DFT results

At the PBEsol ΔSCF on r2SCAN+rVV10 geometries level, a surface N atom (bonded to 2 H and Si, and to Ga of the adsorbate; donating an H bond to N; level with the adsorbate-free surface's top heavy atom) beside the adsorbed product of the step N-GaEt2* + NH3 → N-GaEt(NH2)* + C2H6 (earlier: GaEt3 binds at N-H and loses Et as C2H6) on β-Si3N4 (0001) with surface densities of 6.0 nm⁻² for NH2 and 6.0 nm⁻² for NH (0.67 nm⁻² coverage) (remark: its lab check passed, but had no case like this; the product may have lower forms) shows a core-level N 1s binding energy (from the vacuum level of the adsorbate-free surface, calibrated to one measured line) of 402.98 eV and a core-level N 1s binding-energy shift (relative to the substrate's own line) of 2.43 eV. According to PBEsol ΔSCF on r2SCAN+rVV10 geometries, an N atom (in N2O; bonded to N, and to C of the surface; accepting an H bond from O) of reacted N2O (turned into CH3N2O (with CH3 from the slab, on Si)) on (101)-oriented α-cristobalite SiO2 with surface concentrations of 2.4 × 10¹⁴ OSi(CH3)3/cm² and 2.4 × 10¹⁴ OH/cm² (0.61 nm⁻² coverage) (remark: its lab check passed, but had no case like this; one of several forms of this termination; other products may be lower; less sure, as electrons probably drifted into a level that the hole pulls down) has a core-level N 1s binding energy (from the vacuum level of the adsorbate-free surface, calibrated to one measured line) of 405.15 eV. According to RPBE ΔSCF on r2SCAN+rVV10 geometries, a surface N atom (bonded to 5 Ta; level with the surface's top heavy atom; one of 4 alike) of clean, distorted cubic TaN(100) surface (remark: its lab check passed, but had no case like this; the thin slab distorts; the surface is metastable, as it has a lower form; the slab is probably too thin, so it may be 0.4 eV off) has a core-level N 1s binding energy (from the Fermi level, calibrated to one measured line) of 397.67 eV and a core-level N 1s binding-energy shift (relative to the substrate's own line) of -0.78 eV. According to PBEsol ΔSCF on r2SCAN+rVV10 geometries, an N atom (bonded to 3 H, and to Ir of the surface) of intact adsorbed NH3 on Ir(111), with a quarter layer of O in fcc hollows (2×2) (coverage 0.98 per nm²) has a core-level N 1s binding energy (from the Fermi level, calibrated to one measured line) of 400.19 eV. According to r2SCAN ΔSCF on r2SCAN+rVV10 geometries, an N atom (in C3H9HfNO; bonded to 2 C and Hf) of the adsorbed product of the step (O)2Hf(NEtMe)2* + H2O → (O)2Hf(NEtMe)(OH)* + HNEtMe (earlier: Hf(NEtMe)4 binds at O-H and loses NEtMe as HNEtMe, then the grafted group loses NEtMe as HNEtMe to another O-H) on HfO2(-111) (monoclinic, hydroxylated, 2.3 terminal OH nm⁻² + 2.3 bridging OH nm⁻²) (0.76 nm⁻² coverage) (remark: its lab check passed, but had no case like this; the product may have lower forms) has a core-level N 1s binding energy (from the vacuum level of the adsorbate-free surface, calibrated to one measured line) of 402.69 eV. According to PBEsol ΔSCF on r2SCAN+rVV10 geometries, an N atom (bonded to 2 C and Si, and to Ru of the surface; one of 2 alike) of intact adsorbed SiMe2(NMe2)2 on clean Ru(0001) surface (0.99 nm⁻² coverage) (remark: its lab check passed, but had no case like this) has a core-level N 1s binding energy (from the Fermi level, calibrated to one measured line) of 399.78 eV. According to r2SCAN ΔSCF on r2SCAN+rVV10 geometries, an N atom (in C10H24MoN3; bonded to C and Mo; accepting an H bond from O; one of 2 alike) of the adsorbed product of the step O-H* + Mo(NtBu)2(NMe2)2 → O-Mo(NtBu)2(NMe2)* + HNMe2 on hydroxylated α-Al2O3(0001), with 15.3 bridging OH per nm² (coverage 0.73 per nm²) (remark: its lab check passed, but had no case like this; the product may have lower forms) has a core-level N 1s binding energy (from the vacuum level of the adsorbate-free surface, calibrated to one measured line) of 401.57 eV. At the HSE06 ΔSCF on r2SCAN+rVV10 geometries level, an N atom (in C8H25N4Sn; bonded to 2 C and Sn, and to Ga of the surface) of reacted Sn(NMe2)4 (turned into C8H25N4Sn (with H from the slab, on Ga and O)) on amorphous InGaZnO4 with a surface OH density of 6.9 nm⁻² (0.86 nm⁻² coverage) (remark: its lab check passed, but had no case like this; one small patch, and a learned potential made the glass; the surface is metastable, as it has a lower form; other products may be lower) shows a core-level N 1s binding energy (from the vacuum level of the adsorbate-free surface, calibrated to one measured line) of 404.10 eV. According to PBEsol ΔSCF on r2SCAN+rVV10 geometries, an N atom (in C4H13NSi2; bonded to H and 2 Si, and to Rh of the surface) of reacted SiMe3(NHSiMe3) (split into C4H13NSi2 (on Rh) and 2 × CH3 (on Rh)) on clean Rh(111) surface (1.01 nm⁻² coverage) (remark: its lab check passed, but had no case like this; other products may be lower) has a core-level N 1s binding energy (from the Fermi level, calibrated to one measured line) of 398.14 eV. According to PBEsol ΔSCF on r2SCAN+rVV10 geometries, an N atom (bonded to 2 C and 2 Al; one of 2 alike) of gaseous tris(dimethylamido)aluminium dimer ([Al(NMe2)3]2) (isolated molecule) (remark: its lab check passed, but lacked some of these elements) has a core-level N 1s binding energy (from the vacuum level, calibrated to one measured line) of 404.36 eV and a core-level N 1s binding-energy shift (relative to N bonded to 3 H in gaseous NH3) of -1.16 eV. At the HSE06 ΔSCF on r2SCAN+rVV10 geometries level, an N atom (bonded to H and 2 C) of gaseous imidazole (single molecule in vacuum) shows a core-level N 1s binding energy (from the vacuum level, calibrated to one measured line) of 406.76 eV and a core-level N 1s binding-energy shift (relative to N bonded to 3 H in gaseous NH3) of 1.24 eV. According to PBEsol ΔSCF on r2SCAN+rVV10 geometries, an N atom (in C6H18N3Sn; bonded to 2 C and Sn, and to Ti of the surface; one of 2 alike) of reacted Sn(NMe2)4 (split into C6H18N3Sn (on Ti) and C2H6N (on Ti)) on clean (100) surface of TiN (0.86 nm⁻² coverage) (remark: its lab check passed, but had no case like this; other products may be lower; the hole is probably overscreened in this small cell) has a core-level N 1s binding energy (from the Fermi level, calibrated to one measured line) of 398.88 eV and a core-level N 1s binding-energy shift (relative to the substrate's own line) of 1.45 eV. At the HSE06 ΔSCF on r2SCAN+rVV10 geometries level, an N atom (bonded to 3 C and Ge) of gaseous bis(1-dimethylamino-2-methyl-2-propoxo)germanium (Ge(dmamp)2) (isolated molecule) shows a core-level N 1s binding energy (from the vacuum level, calibrated to one measured line) of 405.03 eV and a core-level N 1s binding-energy shift (relative to N bonded to 3 H in gaseous NH3) of -0.49 eV. According to r2SCAN ΔSCF on r2SCAN+rVV10 geometries, a surface N atom (bonded to 2 H and Al, and to Hf of the adsorbate; 0.1 Å above the adsorbate-free surface's top heavy atom) beside the adsorbed product of the step N-H* + HfCl4 → N-HfCl3* + HCl on AlN(10-10) slab with each top Al terminated by a single NH2 and each top N by a single H (1.08 nm⁻² coverage) (remark: its lab check passed, but had no case like this; the product may have lower forms) has a core-level N 1s binding energy (from the vacuum level of the adsorbate-free surface, calibrated to one measured line) of 402.89 eV, a core-level N 1s binding-energy shift (relative to the substrate's own line) of 2.02 eV, an initial-state part of the N 1s shift (relative to the substrate's own line) of 1.11 eV and a final-state (screening) part of the N 1s shift (relative to the substrate's own line) of 0.91 eV. At the r2SCAN ΔSCF on r2SCAN+rVV10 geometries level, an N atom (in NH; bonded to H, and to 3 Mo of the surface) of the adsorbed product of the step NH2* → NH* + H* (earlier: NH2 is adsorbed alone) on clean Mo(110) surface (0.89 nm⁻² coverage) (remark: the product may have lower forms) shows a core-level N 1s binding energy (from the Fermi level, calibrated to one measured line) of 397.25 eV. According to PBEsol ΔSCF on r2SCAN+rVV10 geometries, an N atom (in H7NSi3; bonded to 3 Si, and to Ti of the surface) of reacted trisilylamine (split into H8NSi3 (on Si and Ti) and H (on Si and Ti)) on pristine (001) facet of C54-type TiSi2 (0.64 nm⁻² coverage) (remark: its lab check passed, but had no case like this; the thin slab distorts; the surface is metastable, as it has a lower form; other products may be lower) has a core-level N 1s binding energy (from the Fermi level, calibrated to one measured line) of 397.88 eV.